Mg₃Zr₄N₇ in I4/mmm was studied in r2SCAN, where its net magnetic moment μ equals 0.00 μB/atom.
Within HSE06, Sn(SO₄)₂ in P2₁/c is found to have a net magnetic moment μ of 0.00 μB/atom.
Within r2SCAN, HoBeSi in P4/nmm (remark: 4f moments left out) is found to have a net magnetic moment μ of 0.19 μB/atom.
Sm₂TiO₅ in Pnma was studied in r2SCAN (remark: 4f moments left out), where its net magnetic moment μ equals 0.00 μB/atom.
Within r2SCAN, Y₂RuIr in Pmma is found to have a net magnetic moment μ of 0.00 μB/atom.
Sc₆Nb₁₂C₁₇ in P-31m was studied in r2SCAN (remark: the magnetic order is undecided), where its net magnetic moment μ equals 0.02 μB/atom.
Ti₂V₄N₅ in Cmmm was studied in r2SCAN, where its net magnetic moment μ equals 0.00 μB/atom.
Within r2SCAN, SrP3 in C2/m is found to have a net magnetic moment μ of 0.00 μB/atom.
Within r2SCAN, RbNi15N3 in Cmmm (remark: the magnetic order is undecided) is found to have a net magnetic moment μ of 0.32 μB/atom.
SrCaBe2O4 in I-4 was studied in r2SCAN+rVV10, where its net magnetic moment μ equals 0.00 μB/atom.
Within PBEsol, NiThO in Cmcm is found to have a net magnetic moment μ of 0.00 μB/atom.
CsNb₃SnSb₄ in P6/mmm was studied in r2SCAN+rVV10, where its net magnetic moment μ equals 0.00 μB/atom.